First-principles data

Within r²SCAN+rVV10, the etch step (*O)2Si(CH3)2 + HF(g) + NH3(g) → (*O)SiF(CH3)2 + *OH + NH3(g) (HF breaking the Si-O back bond, with NH3 as the proton's relay) on amorphous SiO2 with 4.1 × 10¹⁴ Si-CH3 groups/cm² (Si site with initial bond lengths Si-O 1.64, 1.65 Å and Si-C 1.84, 1.85 Å, breaking the 1.64 Å bond, 1.45 nm² cell) (remark: may include the release of crowding strain; one patch of a glass that a learned potential made; one site of one small amorphous model) is found to have an E_HOMO of the reacted slab (E_vac = 0, any gas product removed) of -7.40 eV, a bottom of the slab's unoccupied states relative to vacuum at the end of the step, with any evolved gas removed of -0.97 eV and a dipole moment change Δμ_z per cell (z pointing out of the surface, after minus before the step, any volatile product removed) of 0.15 e Å.